First-principles data

Calculations on Zn$_6$SSe$_5$ (No. 156) with Stillinger-Weber (force field) yield a frequency of the lowest Γ-point optical mode (negative values denote imaginary frequencies) of 39.13 cm^-1.

Calculations on HgZn$_2$Te$_3$ (No. 5) with DFT (PBEsol) yield a frequency of the lowest Γ-point optical mode (negative values denote imaginary frequencies) of 31.57 cm^-1.

With DFT (PBEsol), we obtain for K$_3$Au$_2$I (No. 123) a frequency of the lowest Γ-point optical mode (negative values denote imaginary frequencies) of 25.66 cm^-1.

Calculations on YSbO3 (R3m) with MACE-MPA-0 (machine-learned potential) yield a frequency of the lowest Γ-point optical mode (negative values denote imaginary frequencies) of 127.9 cm^-1.